Simulation summary

With r²SCAN, we obtain for tetragonal NiCa4Ba2 (I4/mmm, No. 139) a formation energy of 0.06 eV/atom. Calculations on monoclinic TaFeZn2O6 (P21/m, No. 11) with r²SCAN+U yield a formation energy of -2.16 eV/atom.